Relaxed structures from a DFT study of Ti substituting for Si at the (101) twin boundary in MnP-type NiSi

They can include metastable forms and reference structures, such as a clean host or a free molecule. Learned potentials proposed many of the starting structures, and made any amorphous part.

A slab (Ni112Si111Ti), relaxed in r2SCAN with the first 40 atoms held:
224
Lattice="6.6893 7.5588 0 -6.6893 7.5588 0 0 0 38.27" pbc="T T F"
Ni -0.835 4.032 16.086
Ni -0.835 11.591 16.086
Ni 2.51 3.987 16.232
Si -2.513 5.596 16.167
Si 0.843 5.596 16.166
Si 4.176 5.596 16.167
Ni 2.51 11.546 16.232
Si 0.843 13.155 16.166
Ni -5.717 7.916 16.297
Ni -2.641 7.917 16.297
Ni 0.972 7.916 16.297
Ni 4.048 7.916 16.297
Ni -2.233 2.606 17.647
Ni 0.563 2.605 17.648
Ni -2.233 10.165 17.647
Ni 0.563 10.163 17.648
Si -0.835 8.24 17.679
Si 5.854 8.24 17.679
Si -4.179 8.942 17.774
Si 2.51 8.942 17.774
Si -4.178 5.164 18.203
Si 2.511 5.164 18.203
Si -0.835 4.461 18.295
Ni -2.232 6.383 18.331
Ni 0.562 6.382 18.329
Ni 4.457 6.383 18.331
Si -0.835 12.02 18.295
Ni 0.562 13.941 18.329
Ni -2.638 4.144 19.686
Ni 0.971 4.143 19.681
Ni -2.638 11.704 19.686
Ni 0.971 11.702 19.681
Si 0.845 1.825 19.814
Ni -4.18 7.777 19.752
Ni 2.509 7.777 19.752
Si -2.514 9.383 19.81
Si 0.845 9.383 19.814
Si 4.175 9.383 19.81
Ni -0.833 7.823 19.89
Ni 5.856 7.823 19.89
Ni -0.946 3.285 6.456
Si -3.989 5.527 6.485
Si -1.03 5.532 6.487
Si 2.182 5.933 6.52
Ni 4.183 7.183 6.544
Ni -5.395 7.3 6.529
Ni -2.514 7.257 6.543
Ni 0.384 7.301 6.525
Ni 2.616 10.839 6.46
Si -0.504 13.49 6.52
Ni 2.595 3.7 6.557
Ni -0.918 11.258 6.552
Si -3.976 9.013 6.969
Si -1.043 9.01 6.962
Si -0.744 1.051 7.105
Si 2.416 8.605 7.112
Si 0.81 3.108 7.777
Si 0.86 10.665 7.779
Si -2.508 2.984 7.938
Si -2.504 10.759 7.977
Ti 4.183 5.891 8.418
Si 0.656 6.346 8.525
Si 1.01 13.905 8.529
Si -2.509 6.235 8.559
Ni -0.834 4.633 8.737
Ni 2.157 4.747 8.749
Ni 2.504 12.192 8.737
Ni 4.185 8.383 8.808
Ni -5.724 8.573 8.752
Ni -2.502 8.57 8.824
Ni 0.696 8.573 8.754
Ni -0.487 12.3 8.752
Ni 2.386 6.908 10.127
Ni 5.972 6.905 10.134
Ni -2.509 3.148 10.184
Ni 0.781 3.16 10.175
Ni -4.116 6.939 10.169
Ni -0.901 6.936 10.176
Ni 0.889 10.718 10.179
Ni -2.507 10.867 10.204
Si -0.828 1.562 10.289
Si 2.498 9.125 10.274
Si -4.157 9.224 10.343
Si -0.86 9.217 10.362
Si -0.852 4.697 10.984
Si 2.461 4.736 10.96
Si -0.786 12.29 10.968
Si 2.525 12.262 10.979
Si 4.183 6.668 11.565
Si -5.802 6.637 11.729
Si 0.781 6.639 11.728
Si -2.507 6.606 11.756
Si 0.823 2.163 12.277
Si 0.849 9.719 12.281
Si 4.184 9.693 12.292
Si -2.507 9.779 12.305
Ni 2.501 8.13 12.441
Ni 5.866 8.131 12.484
Ni -4.155 8.175 12.46
Ni -0.861 8.171 12.503
Ni -2.514 12.03 12.512
Ni -2.513 4.401 12.56
Ni 0.829 4.423 12.551
Ni 0.859 11.981 12.553
Ni -0.839 2.776 13.848
Ni 2.498 2.833 13.856
Ni 4.185 6.633 13.919
Ni -0.825 10.354 13.852
Ni 2.512 10.37 13.854
Ni -5.848 6.645 13.988
Ni -2.506 6.643 14.001
Ni 0.819 6.646 13.986
Si -0.838 5.07 14.115
Si -0.838 12.642 14.103
Si -4.181 5.064 14.178
Si 2.51 5.083 14.162
Si -4.179 8.192 14.684
Si 2.517 8.166 14.666
Si 5.846 8.134 14.79
Si -0.838 8.153 14.811
Si 0.828 2.52 15.407
Si -2.506 10.088 15.402
Si 0.841 10.08 15.407
Si 4.184 10.074 15.406
Si -2.505 6.31 20.572
Si 0.833 6.307 20.57
Si 4.184 6.311 20.572
Si 0.833 13.866 20.57
Si -0.834 4.372 21.179
Si -0.833 11.931 21.178
Si 2.508 4.408 21.303
Si 2.508 11.967 21.303
Si -4.179 8.862 21.81
Si 2.51 8.863 21.81
Si -0.835 1.306 21.868
Si -0.835 8.864 21.868
Ni -2.504 2.869 22.01
Ni 0.832 2.87 22.005
Ni -2.504 10.428 22.01
Ni 0.832 10.429 22.004
Ni -4.183 6.612 22.124
Ni -0.834 6.577 22.129
Ni 2.506 6.612 22.123
Ni -0.834 14.136 22.129
Ni -5.845 8.218 23.444
Ni -2.512 8.216 23.439
Ni 0.844 8.218 23.444
Ni 4.177 8.216 23.439
Ni -0.828 4.377 23.49
Ni 2.505 4.377 23.532
Ni -0.828 11.935 23.49
Ni 2.505 11.936 23.532
Si -2.505 5.95 23.669
Si 4.184 5.95 23.669
Si 0.837 5.966 23.692
Si 0.837 13.524 23.692
Si -2.506 2.86 24.276
Si 0.835 2.861 24.274
Si -2.506 10.419 24.276
Si 0.835 10.419 24.274
Si -0.828 0.938 25.006
Si -4.185 8.503 25.011
Si -0.828 8.497 25.006
Si 2.504 8.503 25.011
Si -4.188 5.413 25.646
Si -0.829 5.405 25.633
Si 2.501 5.413 25.646
Si -0.829 12.964 25.633
Ni -0.837 3.15 25.838
Ni 2.509 3.154 25.845
Ni -5.855 6.987 25.839
Ni -2.508 6.994 25.759
Ni 0.834 6.987 25.839
Ni 4.182 6.994 25.759
Ni -0.837 10.709 25.839
Ni 2.509 10.713 25.844
Ni -2.505 4.74 27.179
Ni 4.184 4.74 27.179
Ni 0.837 4.794 27.215
Ni 0.837 12.353 27.215
Ni -4.193 8.472 27.278
Ni -0.82 8.472 27.277
Ni 2.496 8.472 27.277
Ni 5.869 8.472 27.276
Si 0.837 2.507 27.407
Si -2.507 10.056 27.445
Si 0.837 10.066 27.407
Si 4.182 10.056 27.444
Si -2.507 6.923 27.983
Si 4.183 6.923 27.982
Si -5.852 6.98 28.2
Si 0.837 6.98 28.2
Si -4.161 5.038 28.792
Si -0.852 5.038 28.792
Si 2.528 5.037 28.792
Si -0.852 12.597 28.791
Si -0.847 1.981 29.342
Si -4.171 9.54 29.349
Si -0.846 9.54 29.344
Si 2.519 9.539 29.348
Ni 0.837 3.504 29.45
Ni 0.838 11.063 29.45
Ni -2.508 3.542 29.618
Ni -2.508 11.1 29.618
Ni -3.93 7.231 29.695
Ni -1.085 7.232 29.695
Ni 2.76 7.231 29.694
Ni 5.604 7.232 29.694
Ni -0.413 5.069 30.997
Ni 2.089 5.071 30.996
Si -2.507 5.745 30.985
Si 4.182 5.745 30.986
Ni -0.413 12.628 30.996
Ni 2.088 12.63 30.996
Si -5.853 7.018 31.052
Si 0.837 7.018 31.052
Si -2.505 8.933 31.167
Si 4.184 8.93 31.167
Ni -0.34 1.404 31.419
Ni -4.669 8.955 31.428
Ni -0.34 8.96 31.421
Ni 2.02 8.956 31.426
Si 0.845 3.3 31.797
Si 0.842 10.858 31.797

A slab (Ni112Si111Ti), relaxed in r2SCAN with the first 40 atoms held:
224
Lattice="6.6893 7.5588 0 -6.6893 7.5588 0 0 0 38.27" pbc="T T F"
Ni -0.835 4.032 16.086
Ni -0.835 11.591 16.086
Ni 2.51 3.987 16.232
Si -2.513 5.596 16.167
Si 0.843 5.596 16.166
Si 4.176 5.596 16.167
Ni 2.51 11.546 16.232
Si 0.843 13.155 16.166
Ni -5.717 7.916 16.297
Ni -2.641 7.917 16.297
Ni 0.972 7.916 16.297
Ni 4.048 7.916 16.297
Ni -2.233 2.606 17.647
Ni 0.563 2.605 17.648
Ni -2.233 10.165 17.647
Ni 0.563 10.163 17.648
Si -0.835 8.24 17.679
Si 5.854 8.24 17.679
Si -4.179 8.942 17.774
Si 2.51 8.942 17.774
Si -4.178 5.164 18.203
Si 2.511 5.164 18.203
Si -0.835 4.461 18.295
Ni -2.232 6.383 18.331
Ni 0.562 6.382 18.329
Ni 4.457 6.383 18.331
Si -0.835 12.02 18.295
Ni 0.562 13.941 18.329
Ni -2.638 4.144 19.686
Ni 0.971 4.143 19.681
Ni -2.638 11.704 19.686
Ni 0.971 11.702 19.681
Si 0.845 1.825 19.814
Ni -4.18 7.777 19.752
Ni 2.509 7.777 19.752
Si -2.514 9.383 19.81
Si 0.845 9.383 19.814
Si 4.175 9.383 19.81
Ni -0.833 7.823 19.89
Ni 5.856 7.823 19.89
Ni -1.144 3.294 6.271
Ni 2.813 3.293 6.284
Si -0.696 5.478 6.5
Si 2.365 5.476 6.492
Si -4.107 5.828 6.548
Ni -0.774 11.117 6.51
Ni 2.446 11.114 6.514
Si -0.911 13.39 6.548
Ni -2.221 7.195 6.557
Ni 0.839 7.178 6.582
Ni 3.885 7.194 6.56
Ni -5.85 7.398 6.552
Si -0.712 8.885 7.003
Si 2.382 8.884 7.014
Si -3.996 8.703 7.087
Si 5.668 8.702 7.071
Ti 0.831 3.209 7.511
Si -2.582 3.119 7.91
Si -2.428 10.677 7.913
Si 0.834 10.721 7.945
Si 0.836 13.877 8.509
Si 0.836 6.069 8.561
Si -2.461 6.259 8.558
Si 4.139 6.258 8.56
Ni 0.831 1.024 8.738
Ni -4.187 4.767 8.75
Ni -0.931 4.623 8.783
Ni 2.606 4.622 8.779
Ni -2.371 8.509 8.787
Ni 0.825 8.469 8.784
Ni 4.059 8.51 8.784
Ni -0.827 12.324 8.752
Ni 0.836 3.214 10.14
Ni -4.173 6.943 10.137
Ni 5.847 6.941 10.144
Si -0.853 1.648 10.219
Ni -2.57 3.195 10.192
Ni -0.803 6.889 10.18
Ni 2.473 6.891 10.171
Si -4.165 9.211 10.203
Ni -2.448 10.752 10.195
Ni 0.836 10.786 10.211
Si 2.455 9.157 10.337
Si -0.785 9.153 10.359
Si -0.844 4.684 11.002
Si 2.519 4.69 10.995
Si -4.188 4.751 10.992
Si -0.825 12.303 10.997
Si -2.501 6.638 11.7
Si 0.835 6.609 11.73
Si 4.177 6.636 11.696
Si -5.854 6.663 11.695
Si 0.834 2.173 12.242
Si -2.5 9.726 12.28
Si 0.839 9.743 12.318
Si 4.178 9.726 12.276
Ni -4.18 8.173 12.424
Ni -0.828 8.143 12.505
Ni 2.506 8.144 12.46
Ni 5.852 8.168 12.465
Ni -2.524 4.426 12.556
Ni 0.844 4.411 12.557
Ni -2.502 11.984 12.555
Ni 0.845 12.008 12.561
Ni -0.835 2.784 13.84
Ni -4.183 10.378 13.845
Ni -0.841 10.346 13.856
Ni 2.514 10.384 13.862
Ni -5.859 6.647 13.972
Ni -2.501 6.642 13.975
Ni 0.832 6.635 13.985
Ni 4.182 6.642 13.972
Si -0.839 5.071 14.11
Si -0.838 12.64 14.116
Si -4.18 5.079 14.178
Si 2.512 5.068 14.172
Si -4.18 8.18 14.661
Si 2.51 8.181 14.681
Si -0.835 8.145 14.807
Si 5.854 8.146 14.782
Si 0.834 2.521 15.401
Si -2.512 10.081 15.405
Si 0.835 10.081 15.406
Si 4.189 10.08 15.405
Si -2.505 6.31 20.572
Si 0.833 6.307 20.57
Si 4.184 6.311 20.572
Si 0.833 13.866 20.57
Si -0.833 4.371 21.178
Si -0.833 11.93 21.178
Si 2.508 4.408 21.302
Si 2.508 11.966 21.302
Si -4.18 8.862 21.81
Si 2.509 8.862 21.81
Si -0.835 1.305 21.868
Si -0.835 8.864 21.868
Ni -2.504 2.868 22.01
Ni 0.832 2.87 22.005
Ni -2.504 10.427 22.01
Ni 0.832 10.429 22.005
Ni -4.183 6.612 22.124
Ni -0.834 6.576 22.129
Ni 2.506 6.612 22.124
Ni -0.834 14.135 22.129
Ni -5.846 8.216 23.444
Ni -2.512 8.214 23.439
Ni 0.844 8.216 23.444
Ni 4.177 8.214 23.439
Ni -0.828 4.375 23.49
Ni 2.505 4.375 23.531
Ni -0.828 11.934 23.49
Ni 2.505 11.934 23.532
Si -2.505 5.948 23.669
Si 4.184 5.948 23.669
Si 0.837 5.964 23.692
Si 0.837 13.523 23.692
Si -2.506 2.858 24.276
Si 0.835 2.859 24.275
Si -2.506 10.417 24.276
Si 0.835 10.418 24.275
Si -0.828 0.936 25.006
Si -4.185 8.501 25.011
Si -0.828 8.495 25.006
Si 2.504 8.501 25.011
Si -4.188 5.411 25.646
Si -0.829 5.403 25.633
Si 2.501 5.411 25.646
Si -0.829 12.961 25.633
Ni -0.837 3.148 25.839
Ni 2.509 3.151 25.844
Ni -5.855 6.985 25.839
Ni -2.508 6.992 25.759
Ni 0.834 6.985 25.839
Ni 4.182 6.991 25.758
Ni -0.837 10.707 25.839
Ni 2.509 10.71 25.844
Ni -2.505 4.737 27.178
Ni 4.184 4.736 27.178
Ni 0.837 4.79 27.214
Ni 0.837 12.349 27.214
Ni -4.193 8.469 27.277
Ni -0.821 8.469 27.277
Ni 2.497 8.469 27.277
Ni 5.868 8.469 27.276
Si 0.837 2.504 27.406
Si -2.508 10.053 27.445
Si 0.837 10.063 27.406
Si 4.182 10.053 27.445
Si -2.506 6.92 27.982
Si 4.183 6.919 27.982
Si -5.853 6.976 28.2
Si 0.837 6.977 28.2
Si -4.161 5.034 28.79
Si -0.852 5.034 28.791
Si 2.528 5.034 28.79
Si -0.852 12.592 28.791
Si -0.847 1.978 29.343
Si -4.172 9.536 29.35
Si -0.846 9.537 29.344
Si 2.519 9.536 29.348
Ni 0.837 3.5 29.449
Ni 0.838 11.059 29.449
Ni -2.508 3.539 29.619
Ni -2.508 11.097 29.618
Ni -3.93 7.227 29.694
Ni -1.085 7.228 29.694
Ni 2.76 7.227 29.694
Ni 5.604 7.228 29.695
Ni -0.413 5.065 30.996
Ni 2.089 5.067 30.994
Si -2.506 5.742 30.986
Si 4.183 5.74 30.987
Ni -0.413 12.624 30.996
Ni 2.09 12.625 30.995
Si -5.852 7.013 31.052
Si 0.837 7.013 31.052
Si -2.504 8.929 31.167
Si 4.185 8.921 31.166
Ni -0.339 1.399 31.418
Ni -4.668 8.95 31.429
Ni -0.339 8.956 31.42
Ni 2.021 8.951 31.427
Si 0.845 3.295 31.796
Si 0.843 10.854 31.797

A slab (Ni112Si111Ti), relaxed in r2SCAN with the first 40 atoms held:
224
Lattice="6.6893 7.5588 0 -6.6893 7.5588 0 0 0 38.27" pbc="T T F"
Ni -0.835 4.032 16.086
Ni -0.835 11.591 16.086
Ni 2.51 3.987 16.232
Si -2.513 5.596 16.167
Si 0.843 5.596 16.166
Si 4.176 5.596 16.167
Ni 2.51 11.546 16.232
Si 0.843 13.155 16.166
Ni -5.717 7.916 16.297
Ni -2.641 7.917 16.297
Ni 0.972 7.916 16.297
Ni 4.048 7.916 16.297
Ni -2.233 2.606 17.647
Ni 0.563 2.605 17.648
Ni -2.233 10.165 17.647
Ni 0.563 10.163 17.648
Si -0.835 8.24 17.679
Si 5.854 8.24 17.679
Si -4.179 8.942 17.774
Si 2.51 8.942 17.774
Si -4.178 5.164 18.203
Si 2.511 5.164 18.203
Si -0.835 4.461 18.295
Ni -2.232 6.383 18.331
Ni 0.562 6.382 18.329
Ni 4.457 6.383 18.331
Si -0.835 12.02 18.295
Ni 0.562 13.941 18.329
Ni -2.638 4.144 19.686
Ni 0.971 4.143 19.681
Ni -2.638 11.704 19.686
Ni 0.971 11.702 19.681
Si 0.845 1.825 19.814
Ni -4.18 7.777 19.752
Ni 2.509 7.777 19.752
Si -2.514 9.383 19.81
Si 0.845 9.383 19.814
Si 4.175 9.383 19.81
Ni -0.833 7.823 19.89
Ni 5.856 7.823 19.89
Ni -0.836 3.483 6.493
Ni 2.509 3.48 6.497
Si -4.18 5.72 6.548
Si 2.511 5.721 6.549
Ni -5.849 7.279 6.548
Ni -2.512 7.279 6.549
Ni 0.841 7.279 6.548
Ni 4.18 7.279 6.549
Ni -0.835 11.04 6.493
Ni 2.509 11.038 6.497
Si -0.836 5.725 6.551
Si -0.835 13.282 6.55
Si -0.835 1.274 7.085
Si -4.181 8.832 7.094
Si -0.836 8.831 7.086
Si 2.51 8.832 7.095
Si -2.506 3.148 7.88
Si 0.835 3.147 7.88
Si -2.506 10.706 7.88
Si 0.835 10.706 7.88
Si -2.507 6.268 8.539
Si 0.837 6.268 8.538
Si 4.184 6.268 8.539
Si 0.836 13.826 8.539
Ni -0.835 4.716 8.748
Ni 2.51 4.717 8.748
Ni -0.835 12.274 8.749
Ni 2.509 12.275 8.748
Ni 0.831 0.974 8.788
Ni -2.503 8.533 8.788
Ni 0.832 8.533 8.789
Ni 4.188 8.533 8.788
Ni -4.18 6.922 10.15
Ni 2.51 6.922 10.15
Ni -2.508 3.211 10.178
Ni 0.836 3.211 10.178
Ni -0.835 6.919 10.156
Ni 5.854 6.919 10.156
Ni -2.508 10.769 10.178
Ni 0.836 10.769 10.178
Si -0.837 1.619 10.32
Si -4.181 9.183 10.303
Si -0.837 9.178 10.319
Si 2.509 9.183 10.303
Si -0.834 4.714 10.988
Si 2.511 4.719 10.983
Si -0.834 12.272 10.988
Si 2.511 12.278 10.983
Si -5.854 6.637 11.704
Si -2.505 6.638 11.704
Si 0.835 6.638 11.704
Si 4.184 6.638 11.705
Si 0.837 2.176 12.283
Si -2.505 9.734 12.283
Si 0.837 9.735 12.283
Si 4.184 9.734 12.283
Ni -4.18 8.157 12.445
Ni 2.51 8.157 12.445
Ni -0.834 8.156 12.487
Ni 5.856 8.156 12.488
Ni -2.512 4.43 12.55
Ni 0.845 4.431 12.551
Ni -2.512 11.989 12.551
Ni 0.845 11.99 12.551
Ni -0.836 2.787 13.848
Ni -0.836 10.346 13.848
Ni -4.18 10.383 13.854
Ni 2.509 10.383 13.854
Ni -5.858 6.643 13.975
Ni -2.504 6.643 13.975
Ni 0.832 6.643 13.975
Ni 4.186 6.643 13.975
Si -0.836 5.077 14.112
Si -0.835 12.636 14.112
Si -4.18 5.074 14.173
Si 2.51 5.074 14.173
Si -4.18 8.181 14.673
Si 2.51 8.181 14.673
Si -0.835 8.145 14.798
Si 5.854 8.145 14.798
Si 0.834 2.522 15.405
Si -2.506 10.081 15.405
Si 0.835 10.081 15.405
Si 4.183 10.08 15.405
Si -2.505 6.311 20.573
Si 0.836 6.308 20.569
Si 4.185 6.309 20.572
Si 0.832 13.866 20.569
Si -0.833 4.373 21.178
Si -0.834 11.93 21.179
Si 2.509 4.406 21.303
Si 2.508 11.969 21.302
Si -4.181 8.863 21.811
Si 2.514 8.861 21.81
Si -0.84 1.305 21.867
Si -0.833 8.864 21.869
Ni -2.504 2.87 22.012
Ni 0.829 2.87 22.004
Ni -2.503 10.426 22.012
Ni 0.834 10.428 22.005
Ni -4.185 6.615 22.12
Ni -0.831 6.578 22.125
Ni 2.509 6.61 22.125
Ni -0.835 14.133 22.13
Ni -5.856 8.218 23.439
Ni -2.512 8.214 23.438
Ni 0.855 8.218 23.439
Ni 4.177 8.217 23.446
Ni -0.829 4.376 23.487
Ni 2.506 4.375 23.532
Ni -0.828 11.933 23.491
Ni 2.506 11.935 23.529
Si -2.505 5.949 23.662
Si 0.835 5.965 23.692
Si 4.185 5.951 23.674
Si 0.839 13.525 23.692
Si -2.505 2.865 24.282
Si 0.831 2.856 24.271
Si -2.505 10.416 24.282
Si 0.839 10.415 24.271
Si -4.192 8.495 25.003
Si -0.821 8.489 24.998
Si 2.511 8.501 25.028
Si 5.855 8.495 25.022
Si -4.196 5.412 25.643
Si -0.821 5.404 25.629
Si 2.504 5.408 25.643
Si -0.831 12.959 25.63
Ni -0.827 3.147 25.844
Ni 2.495 3.147 25.837
Ni -5.865 6.989 25.838
Ni -2.507 6.989 25.765
Ni 0.844 6.989 25.837
Ni 4.183 6.986 25.768
Ni -0.822 10.703 25.832
Ni 2.501 10.709 25.849
Ni -2.505 4.78 27.169
Ni 0.857 4.782 27.214
Ni -2.505 12.279 27.167
Ni 0.817 12.341 27.215
Ni -4.213 8.473 27.266
Ni -0.799 8.473 27.267
Ni 2.532 8.489 27.304
Ni 5.834 8.488 27.304
Si 0.802 2.499 27.439
Si -2.506 10.042 27.409
Si 0.873 10.059 27.439
Si 4.183 10.079 27.417
Si 4.183 6.892 28.003
Si -2.506 6.97 27.986
Si -5.86 6.996 28.187
Si 0.845 6.996 28.186
Si 2.538 5.015 28.796
Si -4.209 5.103 28.753
Si -0.805 5.103 28.753
Si -0.862 12.574 28.795
Si -4.166 9.547 29.301
Si -0.85 9.547 29.3
Ni -2.507 3.677 29.437
Si -0.912 1.976 29.488
Ni 0.841 3.503 29.463
Si 2.586 9.535 29.49
Ni 0.835 11.062 29.464
Ni 2.687 7.187 29.634
Ni 5.676 7.187 29.636
Ni -2.507 11.088 29.61
Ni -3.926 7.257 29.713
Ni -1.09 7.258 29.714
Si 4.181 5.792 30.903
Ni 2.069 5.03 31.002
Ni -0.458 5.089 30.985
Si -2.508 5.751 31.039
Ni -0.396 12.587 31.001
Ni 2.131 12.649 30.987
Si -5.846 7.006 31.076
Si 0.831 7.006 31.077
Si -2.506 8.963 31.142
Ni -4.767 9.059 31.356
Ni -0.246 9.06 31.354
Ni -0.55 1.227 31.513
Ni 2.227 8.783 31.515
Ti -2.506 2.936 31.607
Si 0.412 3.194 31.755
Si 1.266 10.751 31.755
